Simulation summary

Q: What does r2SCAN give for Ta$_5$Nb$_4$Au (space group P4/mmm)?
A: The mean Bader charge on tantalum atoms is 0.17 e, the mean Bader charge on niobium atoms is 0.13 e and the mean Bader charge on gold atoms is -1.38 e.

Task: estimate the r2SCAN result for Ho$_7$Rh$_3$ (space group P6$_3$mc).
Answer: mean Bader charge on holmium atoms 1.02 e and mean Bader charge on rhodium atoms -2.39 e

Q: What does r2SCAN give for YWFe$_{11}$ (space group Imm2)?
A: The mean Bader charge on yttrium atoms is 1.67 e, the mean Bader charge on tungsten atoms is 0.16 e and the mean Bader charge on iron atoms is -0.17 e.

Q: What does r2SCAN give for Sr$_2$Ag$_{12}$Ga$_5$ (space group R$\bar{3}$m)?
A: The mean Bader charge on strontium atoms is 1.43 e, the mean Bader charge on silver atoms is -0.27 e and the mean Bader charge on gallium atoms is 0.07 e.

Q: What does r²SCAN+rVV10 give for PbS (space group P6$_3$/m)?
A: The mean Bader charge on lead atoms is 1.00 e and the mean Bader charge on sulfur atoms is -1.00 e.

Task: estimate the r2SCAN result for Cs$_3$AlO$_3$ (space group P2$_1$/c).
Answer: mean Bader charge on cesium atoms 0.80 e, mean Bader charge on aluminum atoms 2.52 e and mean Bader charge on oxygen atoms -1.64 e

Q: What does r2SCAN give for Ni$_3$BAs (space group C2/m)?
A: The mean Bader charge on nickel atoms is 0.12 e, the mean Bader charge on boron atoms is -0.20 e and the mean Bader charge on arsenic atoms is -0.17 e.

Q: What does r2SCAN give for Ta3Ga7 (space group C2/m)?
A: The mean Bader charge on tantalum atoms is 0.68 e and the mean Bader charge on gallium atoms is -0.29 e.

Q: What does r²SCAN+U give for WO(AsO$_4$) (space group C2/c)?
A: The mean Bader charge on tungsten atoms is 3.00 e, the mean Bader charge on arsenic atoms is 2.89 e and the mean Bader charge on oxygen atoms is -1.18 e.

Q: What does r²SCAN+rVV10 give for BPN3H9 (space group P21/c)?
A: The mean Bader charge on boron atoms is 1.71 e, the mean Bader charge on phosphorus atoms is 2.27 e, the mean Bader charge on nitrogen atoms is -1.60 e and the mean Bader charge on hydrogen atoms is 0.09 e.

Q: What does r²SCAN+rVV10 give for YbBr$_2$ (space group Pnnm)?
A: The mean Bader charge on ytterbium atoms is 1.55 e and the mean Bader charge on bromine atoms is -0.78 e.

Task: estimate the r²SCAN+rVV10 result for Rb$_4$OI$_2$ (space group I4/mmm).
Answer: mean Bader charge on rubidium atoms 0.79 e, mean Bader charge on oxygen atoms -1.51 e and mean Bader charge on iodine atoms -0.82 e

Q: What does r2SCAN give for La2BC2 (space group C2/m)?
A: The mean Bader charge on lanthanum atoms is 1.57 e, the mean Bader charge on boron atoms is 1.50 e and the mean Bader charge on carbon atoms is -2.32 e.

Task: estimate the r2SCAN result for Zr4CuInC2 (space group P-6m2).
Answer: mean Bader charge on zirconium atoms 1.63 e, mean Bader charge on copper atoms -1.21 e, mean Bader charge on indium atoms -0.97 e and mean Bader charge on carbon atoms -2.17 e

Q: What does r²SCAN+rVV10 give for Ba5IrBi2 (space group Pnma)?
A: The mean Bader charge on barium atoms is 1.12 e, the mean Bader charge on iridium atoms is -1.98 e and the mean Bader charge on bismuth atoms is -1.80 e.

Task: estimate the r2SCAN result for KB$_3$H$_8$ (space group Cmcm).
Answer: mean Bader charge on potassium atoms 0.89 e, mean Bader charge on boron atoms 1.37 e and mean Bader charge on hydrogen atoms -0.62 e